Calculated properties

Calculations on Ba$_2$NbO$_6$Sb [C2/m, No. 12] with HSE06 (remark: doubtful: it includes the strain energy of another functional's geometry) yield an energy of formation of -2.53 eV/atom.
With r²SCAN, we obtain for CoPt$_2$Sn [P4/mmm, No. 123] (remark: not the ground state) a net moment of 0.48 μB/atom.
Calculations on I$_6$In$_2$Pb [R3, No. 146] with r²SCAN yield a theoretical band gap of 1.34 eV.
Calculations on Ca$_3$Se$_4$Sn [Pm$\bar{3}$m, No. 221] with PBEsol yield a shear modulus (Hill average) of 31.01 GPa, a Young's modulus (Hill average) of 77.59 GPa, a highest zone-centre vibration of the computed cell of 188.1 cm⁻¹, a Poisson's ratio (Hill average) of 0.251, a longitudinal speed of sound in a polycrystal of 4.568 km/s and a transverse speed of sound in a polycrystal of 2.633 km/s.